Calculations on KPtAtO6 [P312] with r2SCAN shifted to the HSE06 gap yield a computed absorption edge offset above E_g of 0.24 eV, an absorption threshold for vertical transitions at α = 10 μm⁻¹ of 2.34 eV, an optical absorption coefficient for vertical transitions at a wavelength of 589 nm of 0.00 per μm and a maximum theoretical PV efficiency for a 0.5-micrometer-thick absorber (direct absorption only) of 13.6 %. Calculations on Ti2PdPtGe2 [Pm] with r2SCAN shifted to the HSE06 gap yield a computed absorption edge offset above E_g of 0.64 eV, an absorption threshold for vertical transitions at α = 10 μm⁻¹ of 2.09 eV, an optical absorption coefficient for vertical transitions at a wavelength of 589 nm of 11 per μm and a maximum theoretical PV efficiency for a 0.5-micrometer-thick absorber (direct absorption only) of 17.4 %. Calculations on LaUO2(CN2) [Cm] with r2SCAN shifted to the HSE06 gap yield a computed absorption edge offset above E_g of 0.06 eV, an absorption threshold for vertical transitions at α = 10 μm⁻¹ of 1.63 eV, an optical absorption coefficient for vertical transitions at a wavelength of 589 nm of 21 per μm and a maximum theoretical PV efficiency for a 0.5-micrometer-thick absorber (direct absorption only) of 30.0 %. With r2SCAN+rVV10 shifted to the HSE06 gap, we obtain for C9H10N4O2 [P-1] a computed absorption edge offset above E_g of 0.03 eV, an absorption threshold for vertical transitions at α = 10 μm⁻¹ of 3.14 eV, an optical absorption coefficient for vertical transitions at a wavelength of 589 nm of 0.00 per μm and a maximum theoretical PV efficiency for a 0.5-micrometer-thick absorber (direct absorption only) of 3.7 %. Calculations on Na3MnTi2Se6 [P-1] with r2SCAN shifted to the HSE06 gap yield a computed absorption edge offset above E_g of 0.06 eV, an absorption threshold for vertical transitions at α = 10 μm⁻¹ of 1.43 eV, an optical absorption coefficient for vertical transitions at a wavelength of 589 nm of 17 per μm and a maximum theoretical PV efficiency for a 0.5-micrometer-thick absorber (direct absorption only) of 30.8 %. With r2SCAN+rVV10 shifted to the HSE06 gap, we obtain for K2TiPoS2 [Cmcm] a computed absorption edge offset above E_g of 0.64 eV, an absorption threshold for vertical transitions at α = 10 μm⁻¹ of 2.00 eV, an optical absorption coefficient for vertical transitions at a wavelength of 589 nm of 27 per μm and a maximum theoretical PV efficiency for a 0.5-micrometer-thick absorber (direct absorption only) of 18.5 %. With r2SCAN+rVV10 shifted to the HSE06 gap, we obtain for Ba2P7I [P2_1/m] a computed absorption edge offset above E_g of 0.37 eV, an absorption threshold for vertical transitions at α = 10 μm⁻¹ of 2.86 eV, an optical absorption coefficient for vertical transitions at a wavelength of 589 nm of 0.00 per μm and a maximum theoretical PV efficiency for a 0.5-micrometer-thick absorber (direct absorption only) of 8.0 %. With r2SCAN+rVV10 shifted to the HSE06 gap, we obtain for ScSeI [Pmmn] a computed absorption edge offset above E_g of 0.33 eV, an absorption threshold for vertical transitions at α = 10 μm⁻¹ of 2.98 eV, an optical absorption coefficient for vertical transitions at a wavelength of 589 nm of 0.00 per μm and a maximum theoretical PV efficiency for a 0.5-micrometer-thick absorber (direct absorption only) of 9.4 %.